Simulation summary

MACE-MPA-0 (machine-learned potential) predicts that Ni₃Pd [Cmmm] (uniaxial [001] strain of +0.5%) has a volume of 12.2 Å³ per atom.
PBEsol gives NiHf₆Sb₂ [P6̄2m] ((0001) biaxial strain, ε = -1%) a volume of 19.8 Å³ per atom.
PBEsol gives Sn₃CO₈ [C2] a volume of 12.4 Å³ per atom.
vdW-DF gives Cs2AgSbBr6 double perovskite [Fm-3m] a volume of 37.7 Å³ per atom.
PBEsol gives Ga₂InN₃ [Cm] ((001) biaxial strain, ε = -2%) a volume of 12.4 Å³ per atom.
PBE+D3(BJ) predicts that Pt3SSe5 [P3m1] (-0.5% uniaxial strain along [11-20]) has a volume of 19.3 Å³ per atom.
r²SCAN gives Li2CuSb [F-43m] a volume of 15.7 Å³ per atom.
PW91 gives Ga₈CoLu₂ [P4/mmm] a volume of 17.6 Å³ per atom.